First-principles data

(HF)₄(ClF) [P1, triclinic] by BSE on r2SCAN => BSE depth of the lowest-energy Cl K-edge XAS peak below the CBM 7.3 eV